HSE06 gives the (100) face of PdRuLaSi₂ (No. 119) (film 12.3 angstroms in thickness) a density of electronic states g(E) within roughly 0.2 eV on either side of the Fermi level of 0.295 states/eV per atom.
r²SCAN+rVV10 gives the (110) face of Ir₅Cr (No. 123) (film 3.8 angstroms in thickness) (remark: doubtful: the cells may be in different spin or electronic states, so their differences needn't come from the stated change) a density of electronic states g(E) within roughly 0.2 eV on either side of the Fermi level of 1.717 states/eV per atom.